PW91 run on ordered In0.75Ga0.25P0.75As0.25 [Pmm2, orthorhombic], +2.4% (001) biaxial strain finished: strain energy E_s = 7.789 meV per atom, average of the two in-plane principal stresses (tension taken as positive) = 1.997 GPa
GFN1-xTB (tight binding) run on Mo4S7Se [Cm], -0.8% biaxial strain in the (100) plane (remark: doubtful: it relaxed to a cell whose proportions differ from the given one's by over 8%) finished: strain energy E_s = 1.351 meV per atom, average of the two in-plane principal stresses (tension taken as positive) = -1.512 GPa
MACE-MPA-0 (machine-learned potential) run on KLaTe2 [R-3m], -1% uniaxial strain along [1-100] finished: strain energy E_s = 0.527 meV per atom, uniaxial stress (tension positive) = -0.413 GPa
SevenNet-0 (machine-learned potential) run on Mn1 S1 [Cmc21, orthorhombic], -0.5% uniaxial deformation along [001] (remark: doubtful) finished: strain energy E_s = 0.067 meV per atom, uniaxial stress (tension positive) = -0.187 GPa
MACE-MPA-0 (machine-learned potential) run on Cu1 In1 O1 [P2/c, monoclinic], +4.5% strain along the [100] axis, no transverse cell relaxation (remark: doubtful: it relaxed to a cell whose proportions differ from the given one's by over 8%) finished: strain energy E_s = 5.277 meV per atom, uniaxial stress (tension positive) = 1.926 GPa
SevenNet-l3i5+D3(BJ) (machine-learned potential) run on O9 Pb3 Ti2 Zr1 [Pm, monoclinic], +0.8% (010) biaxial strain finished: strain energy E_s = 0.875 meV per atom, average of the two in-plane principal stresses (tension taken as positive) = 1.266 GPa
DFT (LDA) run on rutile MgF2, -1.5% (001) biaxial strain finished: strain energy E_s = 3.586 meV per atom, average of the two in-plane principal stresses (tension taken as positive) = -3.181 GPa
DFT-PBEsol run on ordered SnS0.5Te0.5 [Pm, monoclinic], +1.5% (010) biaxial strain finished: strain energy E_s = 2.074 meV per atom, average of the two in-plane principal stresses (tension taken as positive) = 0.832 GPa
DFT-PBE run on Na2 Pt1 [P63/mmc, hexagonal], +1% (10-10) biaxial strain finished: strain energy E_s = 0.399 meV per atom, average of the two in-plane principal stresses (tension taken as positive) = 0.426 GPa
SevenNet-0 (machine-learned potential) run on CdSiCS [P3m1], -1.5% uniaxial strain along [0001] finished: strain energy E_s = 2.845 meV per atom, uniaxial stress (tension positive) = -3.832 GPa
PET-OMat-S+D3(BJ) (machine-learned potential) run on ordered Sc0.5In0.25Al0.25N [R-3m, rhombohedral], +1.2% (0001) biaxial strain finished: strain energy E_s = 4.453 meV per atom, average of the two in-plane principal stresses (tension taken as positive) = 5.375 GPa
MACE-MPA-0 (machine-learned potential) run on Ge2 Ni1 Pd1 [Pmn21, orthorhombic], -2.4% (010) biaxial strain finished: strain energy E_s = 7.707 meV per atom, average of the two in-plane principal stresses (tension taken as positive) = -3.472 GPa
r2SCAN+rVV10 run on Pb3 S2 Te1 [I4/mmm, tetragonal], -0.5% uniaxial deformation along [001] finished: strain energy E_s = 0.303 meV per atom, uniaxial stress (tension positive) = -0.677 GPa
DFT (LDA) run on KNbO3 [P4mm], +1.5% biaxial strain in the (001) plane finished: strain energy E_s = 7.020 meV per atom, average of the two in-plane principal stresses (tension taken as positive) = 6.216 GPa
PBE+D3(BJ) run on BiAsN2F2 [C2/c], +3% shear strain between [001] and [010] finished: strain energy E_s = 0.630 meV per atom, shear stress = 0.423 GPa
SevenNet-l3i5 (machine-learned potential) run on Ge3 Ni2 Pd1 Ta1 Ti2 [Amm2, orthorhombic], -0.75% (001) biaxial strain finished: strain energy E_s = 1.306 meV per atom, average of the two in-plane principal stresses (tension taken as positive) = -1.922 GPa
DFT-PBE run on ordered Hg0.5Zn0.5Se0.25Te0.75 [Pm, monoclinic], -1% (001) biaxial strain finished: strain energy E_s = 1.824 meV per atom, average of the two in-plane principal stresses (tension taken as positive) = -0.791 GPa
SevenNet-0 (machine-learned potential) run on Ag2 Cu7 Ni1 Pt2 [Pmmm, orthorhombic], -2.4% (001) biaxial strain finished: strain energy E_s = 7.362 meV per atom, average of the two in-plane principal stresses (tension taken as positive) = -3.946 GPa
rigid-ion Morse (force field) run on SnGeO4 [I-4m2], +1.2% uniaxial strain along [001] finished: strain energy E_s = 0.887 meV per atom, uniaxial stress (tension positive) = 1.999 GPa
MACE-MPA-0 (machine-learned potential) run on Au3 In5 Sb1 Sn3 [Amm2, orthorhombic], under biaxial strain of +1.5% in the (001) plane, other dimensions fixed finished: strain energy E_s = 3.709 meV per atom, average of the two in-plane principal stresses (tension taken as positive) = 1.384 GPa
MACE-MPA-0 (machine-learned potential) run on ZnAl2O4 spinel [Fd-3m, cubic], -1.5% (001) biaxial strain finished: strain energy E_s = 3.782 meV per atom, average of the two in-plane principal stresses (tension taken as positive) = -4.205 GPa
PET-OMAD-S (machine-learned potential) run on ordered Cd0.5Hg0.5InAlO4 [Pm, monoclinic], -0.8% (001) biaxial strain finished: strain energy E_s = 1.108 meV per atom, average of the two in-plane principal stresses (tension taken as positive) = -1.833 GPa
DFT-PBEsol run on As4 Ge1 Rb2 Zn3 [C222, orthorhombic], under biaxial strain of +2% in the (001) plane, other dimensions fixed finished: strain energy E_s = 3.277 meV per atom, average of the two in-plane principal stresses (tension taken as positive) = 1.182 GPa
GFN1-xTB (tight binding) run on ordered W0.5Mo0.5SSe [Cm, monoclinic], -0.5% (100) biaxial strain finished: strain energy E_s = 0.547 meV per atom, average of the two in-plane principal stresses (tension taken as positive) = -0.979 GPa